First-principles data

When a neutral Mg atom on Ga's site in clean GaP (110) facet (surface cell area 1.25 nm²) is calculated with r2SCAN+rVV10, the Mg Bader charge, top atomic layer is 1.58 e, the Mg Bader charge, second atomic layer is 1.61 e, the QTAIM charge of the Mg atom in the third atomic layer is 1.61 e, the Bader atomic charge of Mg in the fourth atomic layer from the surface is 1.61 e and the q_Bader(Mg), sixth atomic layer is 1.61 e.

When the Mg_Si defect in GeSi3 in P-4m2 (ordered alloy, host site 2g (neighbors: 2 × Si, 2 × Ge, ⟨d⟩ = 2.38 Å)) is calculated with r²SCAN (remark: this charge state isn't settled; may be far off, from a poor partition), the magnesium Bader net charge at a total defect charge of 0 is 1.50 e.